Computed values

Task: estimate the LAK on r2SCAN geometries result for an In atom (bonded to 5 O at 2.02 to 2.38 Å) in low-density a-InGaZnO₄ model with ρ = 5.24 g·cm⁻³ (quenched structure 3, no defects) (remark: such values missed their lab check, which had only other elements; a learned potential made the glass).
Answer: indium-115 quadrupolar coupling C_Q -367 MHz